DFT results

CuAlSSe in I212121, no. 24, Zn incorporated on the Al sublattice, 12.5% Zn by DFT-HSE06 → theoretical width of the largest electronic gap close to EF 2.552 eV, theoretical energy gap between occupied and unoccupied states 0.000 eV